Calculated properties

At the r²SCAN level, cubic Nb6GaSb (Pm-3) shows a colour CIELAB (L*) of 79, a colour CIELAB (a*) of 3, a colour CIELAB (b*) of 0.00 and a colour CIELAB (C*) of 3.
At the r²SCAN level, monoclinic Zn3Ga7 (C2/m) shows a colour CIELAB (L*) of 97, a colour CIELAB (a*) of 0.00, a colour CIELAB (b*) of 0.00 and a colour CIELAB (C*) of 0.00.
At the r²SCAN level, orthorhombic Sr2Pd4Zn5 (Fmmm) shows a colour CIELAB (L*) of 83, a colour CIELAB (a*) of 2, a colour CIELAB (b*) of 12 and a colour CIELAB (C*) of 12.
According to r²SCAN, trigonal ScPd2AgGa2 (P-3m1) has a colour CIELAB (L*) of 77, a colour CIELAB (a*) of 6, a colour CIELAB (b*) of 9 and a colour CIELAB (C*) of 11.
According to r²SCAN, tetragonal La2Pt4AgSi3 (P-4m2) has a colour CIELAB (L*) of 73, a colour CIELAB (a*) of 2, a colour CIELAB (b*) of 1 and a colour CIELAB (C*) of 2.
At the r²SCAN level, orthorhombic MoFeB2 (Amm2) shows a colour CIELAB (L*) of 78, a colour CIELAB (a*) of -1, a colour CIELAB (b*) of 6 and a colour CIELAB (C*) of 6.
According to r²SCAN+rVV10, cubic La4AsS3 (Pm-3m) has a colour CIELAB (L*) of 45, a colour CIELAB (a*) of -3, a colour CIELAB (b*) of -11 and a colour CIELAB (C*) of 12.
At the r²SCAN level, tetragonal ScHf2Pt2 (P4/mbm) shows a colour CIELAB (L*) of 79, a colour CIELAB (a*) of -2, a colour CIELAB (b*) of 8 and a colour CIELAB (C*) of 8.